First-principles data

DFT (r2SCAN) gives Li4K2SbAs (Pmm2) a maximum first-shell K–neighbour separation r_max of 3.763 Å.